r2SCAN with HSE06 band edges gives Ta_{i} in InN (each chemical potential set to the energy per atom of the pure element) (remark: an unsure finite-size correction; a lower state may be missing; not checked against measurements) a defect formation energy at mid-gap of -1.28 eV and a most stable charge state with the Fermi level at midgap of 5 e.
CCSD(T)//ωB97X-D3(BJ) gives the gas-phase ion-pair formation e⁻ + NEtMe → CH3NCHCH3⁺ + H⁻ + e⁻ (parent molecule: ethylmethylaminyl radical) (remark: not checked against measurements) a thermochemical threshold at 0 K of 9.30 eV.